First-principles data

- Pt2Cu4Al9 (P-3m1, no. 164): HSE06 theoretical electronic band gap 0.00 eV
- W2RuNi (P4/mmm, no. 123): PBEsol C13 228.1 GPa, C33 466.4 GPa, C44 181.3 GPa, isotropic Poisson ratio (VRH) 0.309
- Ta7Fe (I4/mmm, no. 139): PBEsol C33 313.7 GPa, C44 64.64 GPa, isotropic Poisson ratio (VRH) 0.355, aggregate compressional wave velocity VP 4.312 km s⁻¹, polycrystalline transverse sound velocity 2.043 km s⁻¹, θD from elastic constants 268.0 K
- CaLaAg (I4mm): PBEsol N(E) within ~0.2 eV of EF 1.265 states/eV per atom, mean magnitude of the group velocity on the Fermi surface 2.868 10⁵ m/s, polycrystalline shear modulus in the Voigt-Reuss-Hill approximation 16.47 GPa, Hill Young's modulus EH 42.38 GPa, C11 49.34 GPa, C12 24.52 GPa
- σ-Ta2Al (P42/mnm), -1.2% biaxial strain in the (001) plane: PBEsol theoretical electronic band gap 0.00 eV [measured: unstrained Ta2Al (P42/mnm): band gap = 0 eV (metallic, no gap)]
- CePd2Zn3 (P6/mmm, no. 191): PBEsol atomic volume 17.0 Å3/atom
- MoSiO2 (P3m1), at 1 GPa: r2SCAN+rVV10 N(E) within ~0.2 eV of EF 0.296 states/eV per atom, mean magnitude of the group velocity on the Fermi surface 5.935 10⁵ m/s
- Cu2HgAl2S5 (Cc, no. 9): HSE06 theoretical electronic band gap 1.36 eV
- GaB3P2Sb2 (Amm2, no. 38): PBEsol (remark: without LO-TO splitting) highest-frequency Γ mode without LO–TO splitting 643 cm⁻¹
- SrTiV2O8 (P-3m1, no. 164), initial space group P-3m1: PBEsol atomic volume 14.5 Å3/atom
- ordered AuGaTe0.25Se1.75 (Pm, no. 6): PBEsol hole effective mass (harmonic mean over directions) 0.454 m₀
- VNb2WSe8 (Pmm2): rVV10 formation energy per atom -0.67 eV per atom